PET-OMAD-S (machine-learned potential) run on SrAgAlGa5 (P4mm) (remark: doubtful: the cell and its end members may not have kept one structure) finished: SrAgAl6–SrAgGa6 mixing energy (P4/mmm endmembers as reference) = 15.67 meV per atom